formula & symmetry & functional & resistivity times mean free path, ρλ (in the basal plane) [10⁻¹⁶ Ω m²] & resistivity times mean free path, ρλ (along c) [10⁻¹⁶ Ω m²] \\
\hline
IrPt$_{3}$ & I4/mmm, No. 139 & PBEsol & 4.216 & 5.330 \\